{"compound": "hexagonal La2O3", "system": "hafnium–nitrogen defect pair (Hf_La–N_O), charge +1, spin 1/2, on the O site with 6 La at a mean 2.73 Å, about C1 symmetry, nucleus: Hf with 5 O at 2.04 to 2.19 Å and 1 N at 2.32 Å, part of the defect, 2.32 Å from the atom with the most spin", "method": "PBEsol on HSE06 geometries", "remark": "this charge is never the stable one", "net spin on the atom (in its Voronoi cell) [electrons]": -0.011}
{"compound": "Ge", "system": "substitutional cadmium atom (Cd_Ge), at the measured lattice, charge 0, spin 1, about C3v symmetry, nucleus: Ge with 4 Ge at 2.45 Å, 6.12 Å from the atom with the most spin, mean of 6 alike", "method": "HSE06", "remark": "probably depends on the cell's size; sensitive to the k-mesh", "net spin on the atom (in its Voronoi cell) [electrons]": 0.018, "net p spin on the atom (in its PAW sphere) [electrons]": 0.011, "net d spin on the atom (in its PAW sphere) [electrons]": 0.001}
{"compound": "ferroelectric orthorhombic HfO2", "system": "hafnium-site tungsten (W_Hf), charge -2, spin 1, about C1 symmetry, nucleus: Hf with 7 O at 2.08 to 2.27 Å, 3.78 Å from the atom with the most spin", "method": "HSE06", "remark": "this charge is never the stable one; the electron may be partly the host's own", "net spin on the atom (in its Voronoi cell) [electrons]": 0.006, "net d spin on the atom (in its PAW sphere) [electrons]": 0.006}
{"compound": "HfZrO4", "space_group": "Pc", "system": "carbon–nitrogen defect pair (C_O–N_O), polar orthorhombic phase, Hf and Zr in alternate (001) planes, charge 0, spin 1/2, on the O site with 2 Hf and 2 Zr at a mean 2.19 Å and the O site with 2 Hf and 2 Zr at a mean 2.19 Å, about C1 symmetry, nucleus: Hf with 6 O at 2.07 to 2.22 Å and 1 C at 2.38 Å, 2.38 Å from the atom with the most spin", "method": "HSE06", "net spin on the atom (in its Voronoi cell) [electrons]": 0.058, "net s spin on the atom (in its PAW sphere) [electrons]": 0.002, "net p spin on the atom (in its PAW sphere) [electrons]": 0.003, "net d spin on the atom (in its PAW sphere) [electrons]": 0.045}
{"compound": "Si", "system": "antimony–selenium defect pair (Sb_Si–Se_Si), charge 0, spin 1/2, about C3v symmetry, nucleus: Se with 3 Si at 2.42 Å, part of the defect, 2.42 Å from the atom with the most spin", "method": "PBEsol on HSE06 geometries", "remark": "probably depends on the cell's size", "net spin on the atom (in its Voronoi cell) [electrons]": 0.029}
{"compound": "zircon-type ZrSiO4", "system": "oxygen divacancy (V_O–V_O), charge -1, spin 1/2, about C2 symmetry, nucleus: O with 1 Si at 1.63 Å and 2 Zr at 2.14 to 2.27 Å, 4.03 Å from the atom with the most spin, mean of 2 alike", "method": "r²SCAN on HSE06 geometries", "remark": "this charge is never the stable one", "net spin on the atom (in its Voronoi cell) [electrons]": 0.005}
{"compound": "HfSiO4", "space_group": "I4_1/amd", "system": "fluorine–hydrogen defect pair (F_O–H_i), charge -1, spin 1/2, about C1 symmetry, nucleus: Hf with 7 O at 2.16 to 2.34 Å and 1 F at 2.26 Å, with the most spin", "method": "HSE06", "remark": "this charge is never the stable one", "net spin on the atom (in its Voronoi cell) [electrons]": 0.599, "net s spin on the atom (in its PAW sphere) [electrons]": 0.004, "net p spin on the atom (in its PAW sphere) [electrons]": 0.004, "net d spin on the atom (in its PAW sphere) [electrons]": 0.573}
{"compound": "4H-SiC", "space_group": "P63mc", "system": "Si on C's site next to vanadium (V, which isn't a vacancy) on Si's site, 4H polytype, charge +2, spin 1/2, on the hexagonal site of C and the hexagonal site of Si, about Cs symmetry, nucleus: V with 4 C at 2.14 to 2.39 Å and 6 Si at 2.17 to 2.64 Å, part of the defect and with the most spin", "method": "r²SCAN on HSE06 geometries", "net spin on the atom (in its Voronoi cell) [electrons]": 0.836}